First-principles data

HfP2S6 (Fdd2, No. 43), Te replacing P, 1-in-8 replacement / DFT-LDA / cell spin magnetic moment 0.997 Bohr magnetons / max. atomic spin moment ms 0.133 Bohr magnetons
orthorhombic BeSiN2, Te replacing Be, 1-in-8 replacement / hybrid DFT (HSE06) / energy of substitution 11.08 eV
ZrPtSe2Te2 (P3m1, No. 156), neutral Zr-site vacancy (next to 3 Se and 3 Te), 36-atom host supercell / optB88-vdW / mean density of states in a window of roughly ±0.4 eV centred on EF 0.342 states/eV per atom
Ni3InSn2 (P6/mmm, No. 191), Pb replacing In, 1-in-6 replacement / hybrid DFT (HSE06) / energy of substitution 0.73 eV
Sr2CoNbO6 (Fm-3m, No. 225) / DD-PBE0 / calculated max. energy gap near EF 3.244 eV / calculated gap between the highest occupied and lowest unoccupied levels 3.244 eV
Ti3AlC2 (P63/mmc), Au substituting for Al, 12.5% Au / DFT (r2SCAN) / mean density of states in a window of roughly ±0.4 eV centred on EF 0.334 states/eV per atom
La2SnSe5 (Pbam), (100) surface, 4.0 Å film / HISS+SOC (remark: doubtful: this k-mesh is coarse for a metal) / IP 6.67 eV
CaY2Cu (P4/mmm, No. 123), Zn replacing Cu, 1-in-8 replacement / PET-MAD-S 1.6 (machine-learned potential) / energy of substitution -0.32 eV
Ba2SrCa (P4mm), neutral Ba-on-Ca antisite, 32-atom cell, from the pure elements / DFT-LDA (remark: doubtful: it includes the strain energy of another functional's geometry) / ΔEf -0.30 eV
Mg2GaAl2 (P2/m, No. 10) / r2SCAN+D3(BJ) / mean density of states in a window of roughly ±0.2 eV centred on EF 0.362 states/eV per atom
CoNi (P-6m2) / DFT-LDA / net spin moment 1.14 μ_B/atom [observed: Co0.5Ni0.5 (alloy, fcc, Fm-3m): saturation moment per atom 1.173 μB (298 K)]
Mo5Ir4Rh (P4/mmm, No. 123) / DFT (PBEsol) / heat of formation -0.28 eV per atom